Computed values

Pca2₁ Hf0.5Zr0.5O2 with 3.12% Sr on cation sites, compensated by vacancies on 1.56% of O sites, (111) film at -3% biaxial strain, one quasi-random Zr16Hf15SrO63 cell by r²SCAN+rVV10 → mean Bader net atomic charge on hafnium 2.71 e